First-principles data

With HSE06-D3(BJ)//r2SCAN+rVV10, we obtain for the reaction Hf(NMe2)2* + 2 F* → Hf vacancy + HfF2(NMe2)2(g) at a top Hf atom (originally bonded to 5 F and 1 O) on non-crystalline HfO2 with 6.7 F atoms per square nanometre (1.19 nm² supercell) (remark: not checked against measurements; one patch of a glass that a learned potential made; the surface is metastable, as it has a lower form) an E_des of the etch product of 4.89 eV.
With r2SCAN+rVV10, we obtain for the reaction Zr(hfac)3* + F* → Zr vacancy + ZrF(hfac)3(g) at a top Zr atom (originally bonded to 6 F) on β-phase ZrF4(-111) (1.80 nm² supercell) (remark: not checked against measurements; a state may be metastable) an E_des of the etch product of 2.33 eV.